Simulation summary

compound & space group & case & functional & remark & workfunction [eV] \\
\hline
Sc2SbSe & P-6m2 & (11-20) surface, 9.8 Å film & DFT (LDA) & - & 4.16 \\
tetragonal intermetallic MoPt3 & No. 139 & (100) face, thickness t = 5.8 Å & hybrid DFT (HSE06) & doubtful & 5.14 \\
tetragonal intermetallic ScPd5Zn4 & No. 123 & (101) face, thickness t = 9.3 Å & DFT (PBEsol) & - & 4.25 \\
tetragonal intermetallic SrY4In5 & No. 123 & (110) face, thickness t = 10.6 Å & rev-vdW-DF2 & - & 3.72 \\
Ti2In2N & R-3m & (11-20) surface, 7.8 Å film & AM05 & - & 3.26 \\
tetragonal intermetallic HfNi8 & No. 139 & (100) face, thickness t = 7.6 Å & MS1 & doubtful & 4.39 \\
double perovskite Sr2CoWO6 & No. 87 & (100) face, thickness t = 8.3 Å & r2SCAN+rVV10 & not the ground state & 4.28 \\
orthorhombic intermetallic TiNbMoCo & No. 44 & (010) face, thickness t = 4.3 Å & AM05 & - & 3.49 \\